First-principles data

DD-PBE0 on HSE06 geometries gives Co on Zr's site in monoclinic ZrO2 (space group P21/c) (charge 0, spin 5/2, about C1 symmetry, nucleus: Co with 6 O at 1.84 to 2.15 Å, part of the defect and with the most spin) (remark: not checked against measurements) a ⁵⁹Co nuclear quadrupole coupling constant of 150 MHz.
DD-PBE0 on HSE06 geometries gives Cl on C's site next to Ti on Si's site in 4H-SiC (space group P63mc) (4H polytype, charge +1, spin 1, on the quasi-cubic site of C and the quasi-cubic site of Si, about Cs symmetry, nucleus: Si with 4 C at 1.88 to 1.90 Å, 5.68 Å from the atom with the most spin) (remark: the ground state is unsure) a Voronoi atomic spin population ρ of 0.019 electrons.
LAK on r²SCAN geometries gives an O atom (bonded to 3 In; 2.78 Å from the defect) at interstitial H (charge -1; as a hydroxyl; nearest metals In at 2.6 Å, In at 2.6 Å, In at 2.7 Å, Ga at 3.1 Å and In at 3.1 Å) in amorphous In-Ga-Zn oxide (In:Ga:Zn = 4:1:1) (remark: such values missed their lab check; a learned potential made the glass; metals trap two of the electrons, and in HSE06 such forms are almost never as stable as charge +1; includes a lasting rearrangement of the glass) a C_Q(¹⁷O) of 4.42 MHz.
rev-vdW-DF2 gives the band of the bend of OH bonded to Ga (mixed with the bend of OH bonded to two Zn; the higher in wavenumber of 2 such; one mode per cell) at the reacting site before the step O-H* + O-AlMe2* → (O)2AlMe* + CH4 (earlier: AlMe3 monomer binds at O-H and loses Me as CH4) on InGaZnO4 (amorphous, surface OH: 6.9 nm⁻²) (1.2 nm² cell) (remark: not checked against measurements; one small patch, and a learned potential made the glass) an infrared intensity I⊥ (per cell, field perpendicular to the surface plane) of 2.0 km/mol.